First-principles data

Crystal  Space group  Method  Light transmittance τv of a layer of thickness 200 nm under daylight illumination [%]  Localised surface plasmon Q factor (−ε1/ε2) for 555 nm light  Optical reflectance for 555 nm light [%]  Polarization contrast in reflectance at 555 nm [points]
LaTe2  Pma2  r2SCAN meta-GGA  0.00  0.00  32  5
Cu2SnTe3  Imm2  r2SCAN meta-GGA  0.00  0.00  34  9
BiNiO3  P21/c  r2SCAN meta-GGA  0.00  0.00  29  5
Zr2CoCuSn2  P3m1  r2SCAN meta-GGA  0.00  0.00  49  9